When N-substituted SiGe (F-43m, 3.7% N occupancy on the Ge site, 8.7×10²⁰ cm⁻³) (ordered alloy, periodic array of neutral dopants, at the undoped r2SCAN lattice, site symmetry 3m, no spin-orbit coupling) is calculated with r2SCAN meta-GGA (remark: not checked against measurements; another form is close in energy, and other methods may prefer it), the energy of the conduction valley at L relative to the band edge (undoped host) is 0.421 eV and the change on doping in the energy of the conduction valley at L relative to the band edge is 0.120 eV.